{"formula": "ZrRuPt2", "sg": "P4/mmm", "xc": "r2SCAN", "interband ε2 at 0.5 eV": 37, "interband ε2 at 0.75 eV": 40, "interband ε2 at 1 eV": 38, "interband ε2 at 1.25 eV": 35, "interband ε2 at 1.5 eV": 27, "interband ε2 at 2 eV": 20}
{"formula": "ordered Rh2ZnSn0.5Si0.5", "sg": "P4/mmm", "xc": "r2SCAN", "interband ε2 at 3 eV": 11, "interband ε2 at 5 eV": 6.0}
{"formula": "Y3Mg3PdPtCu", "sg": "P-6", "xc": "r2SCAN", "interband ε2 at 3 eV": 8.7, "interband ε2 at 5 eV": 4.9}
{"formula": "CaAu2Al4Si", "sg": "P4/nmm", "xc": "r2SCAN", "interband ε2 at 3 eV": 19, "interband ε2 at 5 eV": 6.5}
{"formula": "SrVP", "sg": "P4/nmm", "xc": "r2SCAN+rVV10", "interband ε2 at 3 eV": 7.9, "interband ε2 at 5 eV": 8.0}
{"formula": "MgAgAl", "sg": "Imma", "xc": "r2SCAN", "interband ε2 at 3 eV": 11, "interband ε2 at 5 eV": 2.3}
{"formula": "MgAg8Ga6", "sg": "R-3", "xc": "r2SCAN", "interband ε2 at 3 eV": 7.4, "interband ε2 at 5 eV": 3.4}
{"formula": "La2Pd4GeSb3", "sg": "P-4m2", "xc": "r2SCAN", "interband ε2 at 3 eV": 10, "interband ε2 at 5 eV": 7.1}
{"formula": "ordered Ba0.5Ca0.5ZnIn", "sg": "P-3m1", "xc": "r2SCAN", "interband ε2 at 3 eV": 11, "interband ε2 at 5 eV": 4.0}
{"formula": "HoNi2P2", "sg": "I4/mmm", "xc": "r2SCAN", "interband ε2 at 0.5 eV": 14, "interband ε2 at 0.75 eV": 27, "interband ε2 at 1 eV": 30, "interband ε2 at 1.25 eV": 31, "interband ε2 at 1.5 eV": 19, "interband ε2 at 2 eV": 13}
{"formula": "ordered Sn2.5Ge0.5Sb2", "sg": "I4/mmm", "xc": "r2SCAN+rVV10", "interband ε2 at 3 eV": 5.4, "interband ε2 at 5 eV": 3.3}
{"formula": "Y2MgNi", "sg": "P4/mmm", "xc": "r2SCAN", "interband ε2 at 3 eV": 8.6, "interband ε2 at 5 eV": 6.2}
{"formula": "ScRuP", "sg": "P-62m", "xc": "r2SCAN", "interband ε2 at 0.5 eV": 7.6, "interband ε2 at 0.75 eV": 8.7, "interband ε2 at 1 eV": 11, "interband ε2 at 1.25 eV": 15, "interband ε2 at 1.5 eV": 15, "interband ε2 at 2 eV": 20}
{"formula": "ScSi2", "sg": "Cmcm", "xc": "r2SCAN", "interband ε2 at 0.5 eV": 51, "interband ε2 at 0.75 eV": 34, "interband ε2 at 1 eV": 29, "interband ε2 at 1.25 eV": 18, "interband ε2 at 1.5 eV": 18, "interband ε2 at 2 eV": 20}
{"formula": "YAl4Sn", "sg": "F-43m", "xc": "r2SCAN", "interband ε2 at 0.5 eV": 112, "interband ε2 at 0.75 eV": 61, "interband ε2 at 1 eV": 64, "interband ε2 at 1.25 eV": 78, "interband ε2 at 1.5 eV": 58, "interband ε2 at 2 eV": 25}
{"formula": "MnRh3In2", "sg": "P-3m1", "xc": "r2SCAN", "interband ε2 at 0.5 eV": 23, "interband ε2 at 0.75 eV": 27, "interband ε2 at 1 eV": 30, "interband ε2 at 1.25 eV": 25, "interband ε2 at 1.5 eV": 21, "interband ε2 at 2 eV": 18}
{"formula": "CoPtP", "sg": "P4/nmm", "xc": "r2SCAN", "interband ε2 at 3 eV": 12, "interband ε2 at 5 eV": 11}
{"formula": "Sr3Tl2Pb", "sg": "Cmmm", "xc": "r2SCAN", "interband ε2 at 3 eV": 5.9, "interband ε2 at 5 eV": 5.1}
{"formula": "LaMgB12", "sg": "P4/mmm", "xc": "r2SCAN", "interband ε2 at 3 eV": 8.1, "interband ε2 at 5 eV": 9.6}
{"formula": "LaPd4S2", "sg": "P4_2/mnm", "xc": "r2SCAN", "interband ε2 at 3 eV": 11, "interband ε2 at 5 eV": 6.9}
{"formula": "Pt4B", "sg": "I4_1/amd", "xc": "r2SCAN", "interband ε2 at 3 eV": 11, "interband ε2 at 5 eV": 7.9}
{"formula": "Cu3Al", "sg": "Pnma", "xc": "r2SCAN", "interband ε2 at 3 eV": 13, "interband ε2 at 5 eV": 6.8}
{"formula": "MgTiRhIr", "sg": "F-43m", "xc": "r2SCAN", "interband ε2 at 0.5 eV": 89, "interband ε2 at 0.75 eV": 68, "interband ε2 at 1 eV": 54, "interband ε2 at 1.25 eV": 44, "interband ε2 at 1.5 eV": 30, "interband ε2 at 2 eV": 19}
{"formula": "Pt5InSn", "sg": "P4/mmm", "xc": "r2SCAN", "interband ε2 at 3 eV": 11, "interband ε2 at 5 eV": 6.7}